an intact H₂ molecule in the interstitial space of amorphous In–Ga–Zn oxide (In/Ga/Zn = 2/3/1) (averaged over sites neighbouring voids) was studied in HSE06 (relaxed in HSE06) + transition-state theory with r2SCAN prefactors (remark: a learned potential made the glass; not checked against measurements), where its log10 rate constant (s⁻¹) for the lowest-barrier conversion of H₂ into one metal-bound H and a hydroxyl, q = 0, T = 100 °C equals 4.1, its log10 rate constant (s⁻¹) for the lowest-barrier conversion of H₂ into one metal-bound H and a hydroxyl, q = 0, T = 250 °C equals 6.3 and its log10 rate constant (s⁻¹) for the lowest-barrier conversion of H₂ into one metal-bound H and a hydroxyl, q = 0, T = 400 °C equals 7.5.

Y3Cu4Ge4 in Immm (r2SCAN structure, axes a < b < c) was studied in HSE06 hybrid DFT, where its ρ₀λ product along a (constant mean free path approximation) equals 21.8 ×10⁻¹⁶ Ω m², its resistivity–mean free path product for transport along b, constant-λ approximation equals 32.9 ×10⁻¹⁶ Ω m², its c-axis ρ₀λ figure of merit in the constant-mean-free-path approximation equals 45.0 ×10⁻¹⁶ Ω m² and its product of bulk resistivity and electron mean free path ρ_0λ (constant λ, conductivity averaged over directions) equals 30.5 ×10⁻¹⁶ Ω m².